r²SCAN on r²SCAN+rVV10 geometries predicts that the reaction P-O + NH3 → P-NH2 + H-O of one molecule with one P-O bond in phosphosilicate glass with one P to eight Si (modelled as Si32P4O74) (at one 1.58 Å bond picked for a low product, with the attacked P bonded to 4 O, and the leaving O to 1 P and 1 Si at an angle of 147° to the bond) (remark: not checked against measurements; the glass is a bond-switching model; other bonds change too) has an insertion energy of the intact molecule from the gas phase to a site beside the bond in the empty glass of -0.27 eV. r²SCAN on r²SCAN+rVV10 geometries gives the reaction Si-O + H2O → Si-OH + H-O of one molecule with one Si-O bond in Na2Si2O5 (amorphous) (one typical site, d(Si–O) = 1.56 Å, ∠Si–O–X = 112°, 113° and 144° to this bond, attacked Si coordination 4 O, leaving O coordination 1 Si + 3 Na) (remark: not checked against measurements; a learned potential made the glass; other bonds change too; the search is unsure in glasses with a metal; includes a lasting rearrangement of the glass) an insertion energy of the intact molecule from the gas phase to a site beside the bond in the empty glass of -0.30 eV. rev-vdW-DF2 on r²SCAN+rVV10 geometries predicts that the reaction Si-O + H2O → Si-OH + H-O of one molecule with one Si-O bond in a-SiOₓ (x = 1.5, Si44O66 model) (scissile bond of 1.63 Å chosen to give a low-energy product, attacked Si center 4-fold coordinated by O, departing O 2-fold by Si with a bond angle of 153°) (remark: not checked against measurements; the glass is a bond-switching model) has an insertion energy of the intact molecule from the gas phase to a site beside the bond in the empty glass of -0.53 eV. rev-vdW-DF2 on r²SCAN+rVV10 geometries gives the reaction Si-CH3 + HBr → Si-Br + CH4 of one molecule with one Si-CH3 bond in a-SiCN:H with 39 at.% H (modeled as Si36N22C28H54) (for one 1.88 Å Si–C bond selected for low transition-state energy, attacked Si coordinated by 1 N and 3 C, leaving C by 3 H and 1 Si, at 106°, 112° and 116° to the breaking bond) (remark: not checked against measurements; the glass is a bond-switching model) an insertion energy of the intact molecule from the gas phase to a site beside the bond in the empty glass of 0.10 eV. PBE0-D3(BJ) on r²SCAN+rVV10 geometries predicts that the reaction Si-O + H2O → Si-OH + H-O of one molecule with one Si-O bond in amorphous MgSiO3 (at one 1.62 Å bond picked as typical, with the attacked Si bonded to 4 O, and the leaving O to 1 Si and 2 Mg at angles of 98° and 130° to the bond) (remark: not checked against measurements; a learned potential made the glass; other bonds change too; the search is unsure in glasses with a metal) has an insertion energy of the intact molecule from the gas phase to a site beside the bond in the empty glass of -1.14 eV. rev-vdW-DF2 on r²SCAN+rVV10 geometries gives the reaction Si-N + NH3 → Si-NH2 + H-N of one molecule with one Si-N bond in a-SiCN:H with 21 at.% H (modeled as Si46N32C26H28) (at one 1.79 Å bond picked for a low transition state and for a low product, with the attacked Si bonded to 1 H and 3 N, and the leaving N to 3 Si at angles of 89° and 120° to the bond) (remark: not checked against measurements; the glass is a bond-switching model; this glass's gap and easiest reactions may be those of defects) an insertion energy of the intact molecule from the gas phase to a site beside the bond in the empty glass of 0.24 eV. r²SCAN on r²SCAN+rVV10 geometries predicts that the reaction Ta-O + H2O → Ta-OH + H-O of one molecule with one Ta-O bond in Ta2O5 (amorphous) (for one 1.85 Å Ta–O bond chosen for its low-energy transition state, attacked Ta coordinated by 5 O, leaving O by 2 Ta, Ta–O–Ta angle 134°) (remark: not checked against measurements; a learned potential made the glass; other bonds change too; the search is unsure in glasses with a metal) has an insertion energy of the intact molecule from the gas phase to a site beside the bond in the empty glass of -0.79 eV. r²SCAN+rVV10 gives the reaction Si-O + HF → Si-F + H-O of one molecule with one Si-O bond in OSG network (SiCOH) of composition Si22C22O33H66 with as many CH3 groups as silicon atoms (cleavage of one 1.63 Å bond chosen for a low-lying product, between an attacked Si bonded to 3 O and 1 C and a leaving O bridging 2 Si at an angle of 135°) (remark: not checked against measurements; the glass is a bond-switching model) an insertion energy of the intact molecule from the gas phase to a site beside the bond in the empty glass of -0.27 eV. r²SCAN on r²SCAN+rVV10 geometries predicts that the reaction Si-H + CH3OH → Si-OCH3 + H2 of one molecule with one Si-H bond in hydrogenated amorphous silicon nitride (SiN:H) with 20% H (modelled as Si44N62H26) (at one 1.47 Å bond picked as typical, with the attacked Si bonded to H at 1.47, N at 1.70, N at 1.73 and N at 1.78 Å, and the leaving H to 1 Si) (remark: not checked against measurements; the glass is a bond-switching model) has an insertion energy of the intact molecule from the gas phase to a site beside the bond in the empty glass of 0.89 eV. PBE0-D3(BJ) on r²SCAN+rVV10 geometries gives the reaction Si-C + NH3 → Si-NH2 + H-C of one molecule with one Si-C bond in amorphous silicon oxycarbide with 9% C and no H (modelled as Si42C10O64) (at one 1.94 Å bond picked for a low transition state, with the attacked Si bonded to 3 O and 1 C, and the leaving C to 4 Si at angles of 106°, 110° and 114° to the bond) (remark: not checked against measurements; the glass is a bond-switching model) an insertion energy of the intact molecule from the gas phase to a site beside the bond in the empty glass of -0.74 eV. rev-vdW-DF2 on r²SCAN+rVV10 geometries gives the reaction Si-O + NH3 → Si-NH2 + H-O of one molecule with one Si-O bond in Si4O5N2 (amorphous) (scission of a representative 1.61 Å bond, with 3 O and 1 N around the attacked silicon and 2 Si subtending 149° at the leaving oxygen) (remark: not checked against measurements; a learned potential made the glass) an insertion energy of the intact molecule from the gas phase to a site beside the bond in the empty glass of 0.39 eV. PBE0-D3(BJ) on r²SCAN+rVV10 geometries gives the reaction Si-O + H2O → Si-OH + H-O of one molecule with one Si-O bond in porous organosilicate glass (SiCOH) with two methyl groups to three Si (modelled as Si27C18O45H54) (at one 1.61 Å bond picked for a low transition state, with the attacked Si bonded to 4 O, and the leaving O to 2 Si at an angle of 148° to the bond) (remark: not checked against measurements; the glass is a bond-switching model) an insertion energy of the intact molecule from the gas phase to a site beside the bond in the empty glass of -0.29 eV. r²SCAN+rVV10 gives the reaction As-Se + H2O → As-OH + H-Se of one molecule with one As-Se bond in As2Se3 (amorphous) (for cleavage of one 2.4 Å bond chosen for its low transition- and final-state energies, with attack on As bound to 3 Se and the leaving Se bridging 2 As at 86°) (remark: not checked against measurements; a learned potential made the glass) an insertion energy of the intact molecule from the gas phase to a site beside the bond in the empty glass of 0.68 eV. PBE0-D3(BJ) on r²SCAN+rVV10 geometries predicts that the reaction Si-O + H2 → Si-H + H-O of one molecule with one Si-O bond in fluorosilicate glass (SiOF) with 7% F (modelled as Si36F8O68) (at one 1.62 Å bond picked for a low transition state, with the attacked Si bonded to 1 F and 3 O, and the leaving O to 2 Si at an angle of 122° to the bond) (remark: not checked against measurements; the glass is a bond-switching model) has an insertion energy of the intact molecule from the gas phase to a site beside the bond in the empty glass of -0.09 eV. rev-vdW-DF2 on r²SCAN+rVV10 geometries predicts that the reaction Ge-S + H2O → Ge-OH + H-S of one molecule with one Ge-S bond in amorphous GeS2 (at one 2.22 Å bond picked as typical, with the attacked Ge bonded to 4 S, and the leaving S to 2 Ge at an angle of 100° to the bond) (remark: not checked against measurements; a learned potential made the glass) has an insertion energy of the intact molecule from the gas phase to a site beside the bond in the empty glass of -0.20 eV. r²SCAN on r²SCAN+rVV10 geometries gives the reaction Si-Si + H2O → Si-OH + H-Si of one molecule with one Si-Si bond in amorphous hydrogenated silicon carbide (a-SiC:H) containing 42 at.% hydrogen (Si40C44H60 model) (Si–Si scission at a site chosen as representative, 2.31 Å bond, target Si bound to 1 H, 2 C and 1 Si, leaving-group Si to 2 C and 2 Si at 103°, 113° and 114° to the cleaved bond) (remark: not checked against measurements; the glass is a bond-switching model) an insertion energy of the intact molecule from the gas phase to a site beside the bond in the empty glass of -0.08 eV.